First-principles data

Within HSE06 on r2SCAN+rVV10 geometries, a CuInP2S6-type monolayer of CuInP2S6 in its polar form (the polar form is taken with its dipole pointing up, in an applied vertical field D/ε0, positive upward, atoms held fixed, steps are vacuum above minus below, without the applied field's own drop) (remark: not checked against measurements) is found to have a ΔV at D/ε0 = -2 V/nm of -513.8 mV, a ΔV at D/ε0 = 0 V/nm of 495.1 mV and a ΔV at D/ε0 = 2 V/nm of 1503.8 mV.
Within rev-vdW-DF2, an AbA BcB-stacked MoSe₂ bilayer at 0° twist (sites lettered from the bottom, anions in capitals, in an applied vertical field D/ε0, positive upward, atoms held fixed, steps are vacuum above minus below, without the applied field's own drop) (remark: not checked against measurements) is found to have a ΔV at D/ε0 = -2 V/nm of -2330.2 mV, a ΔV at D/ε0 = -1 V/nm of -1192.2 mV, a ΔV at D/ε0 = -0.4 V/nm of -509.6 mV, a ΔV at D/ε0 = 0 V/nm of -54.5 mV, a ΔV at D/ε0 = 0.4 V/nm of 400.7 mV and a ΔV at D/ε0 = 1 V/nm of 1083.0 mV.
Within DFT-LDA, an antiparallel bilayer of SnSe2 in AbC AcB stacking (sites lettered from the bottom, anions in capitals, in an applied vertical field D/ε0, positive upward, atoms held fixed, steps are vacuum above minus below, without the applied field's own drop) (remark: not checked against measurements) is found to have a ΔV at D/ε0 = -2 V/nm of -2124.5 mV, a ΔV at D/ε0 = -1 V/nm of -1042.8 mV, a ΔV at D/ε0 = -0.4 V/nm of -393.9 mV, a ΔV at D/ε0 = 0 V/nm of 38.7 mV, a ΔV at D/ε0 = 0.4 V/nm of 471.4 mV and a ΔV at D/ε0 = 1 V/nm of 1120.2 mV.
Within DFT-LDA, a 3-layer MoS₂ slab with the stacking sequence AbA BcB AbA (sites lettered from the bottom, anions in capitals, in an applied vertical field D/ε0, positive upward, atoms held fixed, steps are vacuum above minus below, without the applied field's own drop) (remark: not checked against measurements) is found to have a ΔV at D/ε0 = -2 V/nm of -3119.8 mV, a ΔV at D/ε0 = -1 V/nm of -1560.0 mV, a ΔV at D/ε0 = -0.4 V/nm of -624.0 mV, a ΔV at D/ε0 = 0 V/nm of 0.0 mV, a ΔV at D/ε0 = 0.4 V/nm of 624.0 mV and a ΔV at D/ε0 = 1 V/nm of 1560.0 mV.